beta-aluminium titanate (+2% strain along the [001] axis, no transverse cell relaxation) was studied in DFT (r2SCAN), where its hole conductivity effective mass (directional harmonic mean) equals 1.095 m_0, its E_strained − E_unstrained equals 3.443 meV atom⁻¹ and its uniaxial stress (+ tensile, − compressive) equals 5.722 GPa.
Within DFT (PBEsol), Ca3LaNP2 (space group Immm) (remark: doubtful) is found to have a hole conductivity effective mass (directional harmonic mean) of 0.476 m_0.